Computed values

formula	symmetry	case	theory	remark	result
cubic BaLaAl2O6	Fm-3m, cubic	-	DFT (r2SCAN)	-	lattice constant a 7.694 Å
orthorhombic SnGePb5Si	P222, orthorhombic	-	PET-OMAD-S (machine-learned potential)	-	elastic Debye temperature 133.8 K
CsCl-type cobalt aluminide	-	-	AM05	-	density of states within about 0.4 eV of the Fermi level 0.480 states/eV per atom
monoclinic Rb2Se2O7	C2/c, monoclinic	Cl atom occupying an O lattice site (Cl_O) (site 1 of 4), 1 out of 28	hybrid DFT (HSE06)	doubtful: a label or description may not fit the structure that was computed	mean distance from the doped site to its 2 nearest neighbours 2.598 Å